Simulation summary

Calculations on SnGe6Se3Te4 (Cm) with vdW-DF-cx yield a calculated largest energy gap near the Fermi level of 0.368 eV and a calculated highest occupied to lowest unoccupied eigenvalue gap of 0.368 eV.

Calculations on I at the Te position (site 2 of 3) in Cd$_8$Se$_3$Te$_5$ (No. 8) (1 out of 10) with r²SCAN yield a calculated largest energy gap near the Fermi level of 0.958 eV and a calculated highest occupied to lowest unoccupied eigenvalue gap of 0.000 eV.

Calculations on the neutral Ge vacancy (5-fold site) in Ba$_2$Ag$_4$SnGe$_3$ (No. 115) (simulation box of 30 atoms) with r²SCAN yield an avg. 1NN radial relaxation around the defect (+ outward, − inward) of 0.296 angstrom and a maximum change in position of a host atom of 0.327 angstrom.

With PBEsol, we obtain for Ba$_5$SSe$_4$ (No. 71) a min. optical phonon freq. at Γ (imag. as negative) of 49.46 cm^-1.

With r²SCAN, we obtain for Sr$_2$Ca$_6$SiGe$_3$ (No. 6) an electron effective mass m* of 0.26 mₑ.

With PET-OMat-S (machine-learned potential), we obtain for Al at the Co position in CoNiB (No. 43) (1 out of 8) a substitution energy E$_{sub}$ of -0.11 eV.

Calculations on a sheet of MgPb2I6 (C2/m) (3 layers) with rVV10 yield a cleavage energy E$_{cl}$ of 0.25 J m-2.

With rVV10, we obtain for Rh at the Ta position (14-fold site) in Ta$_2$Se (No. 129) (1 out of 16) an electronic DOS in a window of about ±0.4 eV centered on the Fermi energy of 0.647 states/eV per atom.

Calculations on Bi substituting for As in Ca5As4P4 (C2/m) (1 in 8) with HSE06 yield a calculated largest energy gap near the Fermi level of 1.389 eV and a calculated highest occupied to lowest unoccupied eigenvalue gap of 1.389 eV.

With vdW-DF2, we obtain for the (100) HfMoGe surface (No. 62) (film 7.0 angstroms in thickness) a vacuum work function of 2.99 eV.

With AM05, we obtain for a neutral B interstitial in LiBa3Ta2O9 (P-3m1) (30-atom cell) an electronic DOS in a window of about ±0.4 eV centered on the Fermi energy of 0.136 states/eV per atom.

With PBEsol, we obtain for the (110) Ni$_3$InAl$_2$ surface (No. 123) (film 4.1 angstroms in thickness) a vacuum work function of 4.68 eV.

Calculations on the (001) surface of CaLaSe2 (I41/amd) (8.9 Å film) with PBEsol yield a γ$_{surf}$ of 0.51 J m-2.

Calculations on La$_2$AuIn$_8$ (No. 123) with optB88-vdW yield an electronic DOS in a window of about ±0.4 eV centered on the Fermi energy of 0.440 states/eV per atom.

Calculations on InAlSe$_2$ (No. 62) with r2SCAN+rVV10 yield a hole effective mass (harmonic mean over directions) of 1.093 mₑ.

With HSE06, we obtain for a 2D slab of silicon monotelluride (No. 164) (1-layer-thick film) a vacuum work function of 3.70 eV.

Calculations on Ru$_2$CoAl$_3$ (No. 164) with r2SCAN+rVV10 yield an electronic DOS in a window of about ±0.4 eV centered on the Fermi energy of 0.661 states/eV per atom.

With PBEsol, we obtain for Te at the Sb position in CsSnSb (No. 156) (1 out of 9) (remark: doubtful) a substitution energy E$_{sub}$ of -0.12 eV.

Calculations on BaMoSbO$_6$ (No. 149) with r²SCAN yield an E$_f$ of -2.20 eV per atom.

With vdW-DF3-opt1, we obtain for Mg at the Co position in C15 TiCo$_2$ (No. 227) (1 out of 16) an electronic DOS in a window of about ±0.4 eV centered on the Fermi energy of 1.377 states/eV per atom.

Calculations on the neutral Np vacancy in NpAl$_3$ (No. 221) (32-atom simulation cell, Al-rich chemical potentials) with vdW-DF2 (remark: doubtful: it includes the strain energy of another functional's geometry) yield an E$_f$ of 1.05 eV.

With r²SCAN, we obtain for Sb at the vanadium position in MgV$_2$O$_4$ (No. 141) (1 out of 8) (remark: doubtful: the reference from which the result counts may be unsound) a substitution energy E$_{sub}$ of 4.59 eV.

With r²SCAN, we obtain for Y$_5$RuAg$_4$ (No. 123) a lattice parameter a of 3.545 angstrom, a unit-cell edge length c of 18.23 angstrom, a density of 7.082 g/cm^3, an avg. NN distance r$_{NN}$ of 3.078 angstrom and a shortest nearest-neighbor distance of 2.986 angstrom.

With BEEF-vdW, we obtain for the (110) surface of In2NAs (Pmc21) (6.7 Å film) an ionization energy of 5.28 eV.